- barium magnesium phosphide (Ba2MgP2) [Ibam]: perturbation theory for the dielectric response (r2SCAN) clamped-ion dielectric constant ε_∞ for polaron modeling 7.62
- ZnIn2Se4 [I-4]: perturbation theory for the dielectric response (r2SCAN) clamped-ion dielectric constant ε_∞ for polaron modeling 6.88
- NaGeCl3 [R3c]: perturbation theory for the dielectric response (r2SCAN) clamped-ion dielectric constant ε_∞ for polaron modeling 3.49
- defect chalcopyrite Ga2Se4Zn: perturbation theory for the dielectric response (r2SCAN) clamped-ion dielectric constant ε_∞ for polaron modeling 6.83
- 2H-CdI2: perturbation theory for the dielectric response (r2SCAN) clamped-ion dielectric constant ε_∞ for polaron modeling 4.85
- SSc2Se2 [Immm]: perturbation theory for the dielectric response (r2SCAN) clamped-ion dielectric constant ε_∞ for polaron modeling 8.52
- barium beryllium phosphide (Ba2BeP2) [Ibam]: perturbation theory for the dielectric response (r2SCAN) clamped-ion dielectric constant ε_∞ for polaron modeling 8.44
- zinc tin selenide (Zn2SnSe4) [I-4]: perturbation theory for the dielectric response (r2SCAN) clamped-ion dielectric constant ε_∞ for polaron modeling 7.27